Calculations on MgMnN₂ (I4̄2d) with r²SCAN (remark: doubtful) yield a density of states within about 0.4 eV of the Fermi level of 0.579 states/eV per atom.
With PBEsol, we obtain for a (010) slab of C₂Hf₃N₃SiZr₃ (Cm) (5.0 Å slab) a mean distance to the nearest neighbour of 2.145 Å, a distance between the film's outermost nuclei of 3.375 Å and a shortest distance between two atoms of 2.053 Å.
With r²SCAN, we obtain for a neutral missing antimony atom in AsB₂Sb (P4̄m2) (supercell of 32 atoms) a net spin moment of the cell of 1 μB and a largest spin moment on one atom of 0.196 μB.
With PW91, we obtain for a (101̄0) slab of Hg₂Na (P6/mmm) (4.5 Å slab) (remark: doubtful: it includes the strain energy of another functional's geometry) a surface energy of 0.33 J/m2.